{"formula": "elementary step CN_ads → C_ads + N_ads at the Al-terminated Al₃Ti(110) surface", "xc": "rev-vdW-DF2", "remark": "not checked against measurements", "reaction energy (each species adsorbed separately) [eV]": -0.38}
{"formula": "gaseous CaF2", "case": "name: calcium difluoride", "xc": "PBE0-D3(BJ)//ωB97X-D3(BJ)", "remark": "not checked against measurements", "vertical ionization energy [eV]": 11.42, "adiabatic ionization energy [eV]": 10.73, "vertical electron affinity [eV]": 0.64, "adiabatic electron affinity [eV]": 0.82, "anion vertical detachment energy [eV]": 0.99}